Ge5 Si1 (Cm), In-on-Ge substitution (next to 2 Ge and 2 Si), +1% (001) epitaxial strain, dopant fraction 1/25 by SevenNet-0 (machine-learned potential) → substitution energy 0.62 eV
Pt1 Te1 (R-3m), Br-on-Te substitution, sublattice concentration 1/14 by DFT-LDA (remark: doubtful: it includes the strain energy of another functional's geometry) → substitution energy -0.16 eV